DFT (r2SCAN) predicts that Y3Mg3ZnAl2 (P-62m) has an interband ε2 (0.5 eV) of 50, an interband ε2 (0.75 eV) of 49, an interband ε2 (1 eV) of 39, an interband ε2 (1.25 eV) of 33, an interband ε2 (1.5 eV) of 30 and an interband ε2 (2 eV) of 27. r2SCAN+rVV10 gives Na3InSb2 (P21/c) an electrons per atom (filled shells, In 5s) of 1.2, a band centre from the valence band top (filled shells, In 5s) of -5.91 eV, an electrons per atom (filled shells, In 5p) of 2.0, an electrons per atom (filled shells, Sb 5s) of 1.6, a band centre from the valence band top (filled shells, Sb 5s) of -8.71 eV and an electrons per atom (filled shells, Sb 5p) of 4.2. DFT (r2SCAN) predicts that GaAs3O9 (Cc) has a nearest neighbours (As–O) of 1.64 Å and a nearest neighbours (Ga–O) of 1.95 Å. r2SCAN+rVV10 shifted to the HSE06 gap gives C20H20AgF6N4P (I-4) a refractive index at long wavelengths of 1.67, an electronic permittivity of 2.78, a refractive index at 589 nm of 1.70, a birefringence at long wavelengths of 0.008, a birefringence at 589 nm of 0.009 and a Abbe number of 30. r2SCAN+rVV10 gives C10H12N2O4S (P-1) an elastic constant (C24) of -1.2 GPa, an elastic constant (C25) of -1.4 GPa, an elastic constant (C26) of 2.2 GPa, an elastic constant (C34) of -0.2 GPa, an elastic constant (C35) of -14.3 GPa and an elastic constant (C36) of 2.4 GPa. DFT (r2SCAN) predicts that B14 Co1 Y4 (P4/mnc) (remark: metallic, and in good metals electrons carry most of the heat) has a bulk over shear modulus of 1.17, a longitudinal sound speed of 9.21 km/s, a transverse sound speed of 5.82 km/s, a mean sound speed of 6.41 km/s, a Debye temperature of 877 K and a minimum lattice thermal conductivity of 2.5 W/(m K). DFT (r2SCAN) predicts that Ga1 O4 Tl1 Zn1 (R3m) has a nearest neighbours (Ga–O) of 1.93 Å, a nearest neighbours (Zn–O) of 1.97 Å and a nearest neighbours (Tl–O) of 2.26 Å. DFT (r2SCAN) predicts that S2 Sc4 Zn1 (Cmcm) has a bulk modulus of 88 GPa. r2SCAN+U predicts that Na2NiCl2F2 (C2/m) has an electron mass (along b) of 1.7 m_e and an electron mass (along c) of 10 m_e. hybrid DFT (HSE06) gives NbCl4F (P-1) a calculated band gap of 3.70 eV. r2SCAN+rVV10 gives Cl2 H1 Pa1 (P63/mmc) a net moment of 0.50 μB per atom. r2SCAN+U predicts that Ag1 F6 Li2 Ni1 (P1) has an energy above hull of 40 meV/atom and a density of 4.37 g/cm³. DFT (r2SCAN) gives La4YMg3 (P4/mmm) a mean Bader basin volume (La) of 34.0 Å³, a mean Bader basin volume (Y) of 37.2 Å³ and a mean Bader basin volume (Mg) of 29.7 Å³. DFT (r2SCAN) predicts that Al2 Cu1 La2 (C2/m) has a permittivity at 633 nm (ε1) of -3.3 and a permittivity at 633 nm (ε2) of 24. DFT (r2SCAN) gives Al1 Cu1 Mg1 (Cmcm) a quadrupole coupling size (Cu) of 5.47 MHz, a highest NQR line (Cu) of 2.74 MHz, a field gradient Vzz (Al) of 3.32 ×10²¹ V/m², a field gradient's asymmetry (Al) of 0.24, a quadrupole coupling size (Al) of 11.8 MHz and a highest NQR line (Al) of 3.49 MHz. r2SCAN+U gives Mo6 O24 Zn7 (P-1) a volume of 13.8 Å³ per atom.